DFT-PBEsol gives the C_i⁰ defect in AuCrS2 in R-3m, no. 166 (cell size N_atoms = 32) a largest shift of a host atom of 1.010 Å. DFT-r2SCAN gives the Li_i⁰ defect in aluminium trifluoride in Pm-3m, no. 221 (cell size N_atoms = 32) a largest shift of a host atom of 0.060 Å. DFT-r2SCAN predicts that the B_i⁰ defect in ordered Mg1.5Zn0.5In in P-62m, no. 189 (cell size N_atoms = 36) has a largest shift of a host atom of 0.256 Å. DFT-PBE gives the v_O⁰ defect (next to 1 Al) in AlGaIn2O6 in P-6m2, no. 187 (cell size N_atoms = 30) a largest shift of a host atom of 0.194 Å. DFT-PBE predicts that a neutral Sn interstitial in Si4Ge3Sn in R3m (32-atom cell) has a largest shift of a host atom of 2.135 Å. PBE+D3(BJ) predicts that the F_i⁰ defect in BiIn2Sb in P4mm, no. 99 (cell size N_atoms = 32) has a largest shift of a host atom of 0.717 Å. DFT-PBE predicts that a neutral Zr interstitial in ZrTiSi2 in Pmn21 (32-atom cell) has a largest shift of a host atom of 3.064 Å. DFT-PBE gives a neutral Li interstitial in zinc-blende GaSb in F-43m (32-atom cell) a largest shift of a host atom of 0.085 Å. DFT-PBEsol predicts that the H_i⁰ defect in silicon(IV) oxide in Pna2_1, no. 33 (cell size N_atoms = 24) has a largest shift of a host atom of 0.035 Å. PBE+D3(BJ) predicts that the H_i⁰ defect in MoS2Te2W in P-6m2, no. 187 (-0.75% biaxial epitaxial strain on (0001) (ordered-phase indexing), 24-atom simulation cell) has a largest shift of a host atom of 0.035 Å. DFT-PBEsol gives the As_i⁰ defect in AlAsIn4P4 in Cm, no. 8 (cell size N_atoms = 30) a largest shift of a host atom of 1.105 Å. DFT-PBEsol gives a neutral H interstitial in TaTi3Si4 in Pmmm (32-atom cell) a largest shift of a host atom of 0.334 Å.